compound  space group  system  functional  remark  result
Cs2Hg2Br2I3Cl  Pm  -1.6% uniaxial strain along [001]  PBEsol  doubtful  hole mass (harmonic mean over directions) 1.780 m_e
zirconium titanium tantalum sulfide Zr2TiTaS8  P-3m1, No. 164  -  HSE06  -  density of states within about 0.4 eV of the Fermi level 0.220 states/eV per atom
intermetallic Fe5Pb  P4/mmm, No. 123  AFM, alternating (110) planes  vdW-DF  -  density of states within about 0.4 eV of the Fermi level 1.341 states/eV per atom; largest spin moment on one atom 2.147 μB
manganese boride MnB4  Pnnm, No. 58  uniaxial strain ∥ [001]: -0.75%  v2-sregTM  -  density of states within about 0.2 eV of the Fermi level 0.140 states/eV per atom; spin polarisation near the Fermi level -23.95 %; largest spin moment on one atom 0.613 μB
lead beryllium zinc telluride PbBeZn2Te4  P3m1, No. 156  -  BEEF-vdW  -  calculated smallest direct gap 1.085 eV
cadmium indium bismuth telluride CdInBiTe  R3m, No. 160  with the lattice vectors of CdInSbTe  SevenNet-0+D3(BJ) (machine-learned potential)  -  elastic constant C44 4.92 GPa; Poisson's ratio (Hill average) 0.442; longitudinal speed of sound in a polycrystal 2.859 km/s; transverse speed of sound in a polycrystal 0.924 km/s; elastic Debye temperature 95.68 K
Pd3CuIn2  P3m1  -  SevenNet-0 (machine-learned potential)  -  volume 17.2 Å³ per atom
V2ZnO2F8  C2/m, No. 12  under 1 GPa  r²SCAN+rVV10  -  calculated smallest direct gap 3.535 eV
C4H12CdI2N4O4  Fdd2, No. 43  -  MACE-MPA-0+D3(BJ) (machine-learned potential)  -  volume 13.3 Å³ per atom
intermetallic ZrTl6  Fm-3m, No. 225  with the lattice vectors of ZrIn6  LDA  -  bulk modulus 95 GPa
NaLiZnTe2  I-4m2  -  HSE06  doubtful: it includes the strain energy of another functional's geometry  energy of formation -0.85 eV per atom
CdAg2SiO4  I-4, No. 82  -  MACE-MPA-0 (machine-learned potential)  -  volume 13.9 Å³ per atom